An O atom (bonded to 1 In, 1 Ga and 1 Zn at 1.85 to 2.08 Å) in amorphous InGaZnO4 of low density (4.75 g/cm³) (defect-free, quenched sample 4) was studied in LAK on r²SCAN geometries (remark: such values missed their lab check; a learned potential made the glass), where its electric quadrupole coupling constant C_Q of the O-17 nucleus equals 4.89 MHz.

Within r2SCAN meta-GGA, 6.25 cat.% Sr-doped HfO2 in the m-phase (P21/c) with 3.12% of its O sites vacant for charge balance and the dopants progressively filling adjoining cation layers perpendicular to the b direction of the ferroelectric cell (stress-free, Hf30Sr2O62 cell) is found to have an orientationally averaged static dielectric constant, clamped cell of 17.4, a smallest principal component of the clamped static dielectric tensor of 14.5, an intermediate principal static κ at fixed strain of 18.1 and a largest eigenvalue of the static dielectric tensor at fixed strain of 19.6.

Within r²SCAN on HSE06 geometries, the Si vacancy (V_{Si}) in HfSiO4 in I4_1/amd (charge +1, spin 3/2, about Cs symmetry, nucleus: O with 1 O at 1.31 Å and 2 Hf at 2.21 to 2.84 Å, 6.54 Å from the atom with the most spin) (remark: this charge is never the stable one; a lower, rearranged state exists; the state is in doubt; the ground state is unsure; the sign means little, as η is near 1) is found to have a nuclear quadrupole coupling constant of ¹⁷O of -14.2 MHz.

Within transition-state theory on HSE06-D3(BJ)//r²SCAN+rVV10, the reaction [C11H19O2]* + Mo(CO)6 → [C11H19O2]Mo(CO)5* + CO at a full inhibitor layer of 2,2,6,6-tetramethyl-3,5-heptanedione (enol) (bound by Hthd + NH2* → C11H19O2* + NH3; 1.7 per nm²), less one molecule per cell, on amorphous Si3N4 with 4.3 NH2 and 4.3 NH per nm² (1.16 nm² cell, gas at 10 Pa) (remark: not checked against measurements; its edge-sharing tetrahedra may be unusually reactive; one patch of a glass that a learned potential made; the reference layer relaxed to a lower form; the slab has a lower form; with estimated vibrations) is found to have a log₁₀ of the net reaction rate per surface site (s⁻¹) at 150 °C, side reactions ignored of -13.6, a log₁₀ of the net reaction rate per surface site (s⁻¹) at 250 °C, side reactions ignored of -11.1 and a log₁₀ of the net reaction rate per surface site (s⁻¹) at 350 °C, side reactions ignored of -9.3.